Calculated properties

SSeZr, isolated sheet, biaxially strained in plane by +1.6% by GLLB-SC → electron effective mass 0.50 electron masses